Computed values

Q: What does HSE06+D3(BJ)//r²SCAN+rVV10 give for Ni_4/β-Si3N4(10-10), NH2 density 4.5 nm⁻², NH density 4.5 nm⁻² (non-reacted adsorption configuration) (remark: the same calculation in r2SCAN+rVV10 missed its lab check; an atom lies within the surface; a lower flat form between the capping groups may have been missed; the program warned about an electronic state)?
A: The ΔE(upright or heaped − flat-lying) is -0.40 eV.

Task: estimate the r²SCAN+rVV10 result for N-covered Si(100) at 1.7 N atoms/nm², starting from the clean p(2×2) buckled-dimer surface (1.18 nm² supercell) (remark: a rebuilt layer, which a real surface needn't reach).
Answer: average Bader charge of added N bonded to 3 Si, at least one of which lies more than 0.6 Å above it -2.31 e and d_avg(N–Si) for introduced N bound to 3 Si (the highest of them more than 0.6 Å above that N) 1.772 Å